Formula; Space group; Theory; Result
orthorhombic Ni2Cu2Zn3Ge; Pmmn; r2SCAN+rVV10; "ρ 8.85 g/cm³; ΔE vs. competing phases 24 meV/atom; atomization energy per atom 3.57 eV/atom; electronic density of states at the Fermi level N(EF) 0.28 per eV per atom"
monoclinic PdHf7Ge16O48; P2; r2SCAN; "ρ 5.48 g/cm³; ΔE vs. competing phases 87 meV/atom; atomization energy per atom 5.68 eV/atom"
rhombohedral Na3TlLa4Se8; R-3m; r2SCAN+rVV10; "ρ 5.18 g/cm³; ΔE vs. competing phases 17 meV/atom; atomization energy per atom 4.67 eV/atom"
Cu6AgAu5; C2/m; r2SCAN; "ρ 14.05 g/cm³; ΔE vs. competing phases 22 meV/atom; atomization energy per atom 3.65 eV/atom; electronic density of states at the Fermi level N(EF) 0.29 per eV per atom"
trigonal Ba2Bi3SbO12; P-31m; r2SCAN+rVV10; "ρ 6.65 g/cm³; ΔE vs. competing phases 8 meV/atom; atomization energy per atom 4.38 eV/atom"
rhombohedral La3Cu3Sb4; R-3m; r2SCAN+rVV10; "ρ 7.06 g/cm³; ΔE vs. competing phases 104 meV/atom; atomization energy per atom 4.47 eV/atom; electronic density of states at the Fermi level N(EF) 0.10 per eV per atom"
cubic TiTa3Co8Ga3Si; Pm-3m; r2SCAN; "ρ 10.66 g/cm³; ΔE vs. competing phases 15 meV/atom; atomization energy per atom 5.41 eV/atom; electronic density of states at the Fermi level N(EF) 0.19 per eV per atom"
rhombohedral LaBi7Fe6(BO3)14; R-3; HSE06; "ρ 5.88 g/cm³; ΔE vs. competing phases 38 meV/atom"